Calculations on C6H6N4 (No. 14) with r2SCAN+rVV10 yield a shear modulus of elasticity of 7.8 GPa, a Young's modulus E of 20.4 GPa, a Poisson's ratio of 0.30, a ρ of 1.48 g cm⁻³, a B of 11.5 GPa and a universal elastic anisotropy (AU) of 11.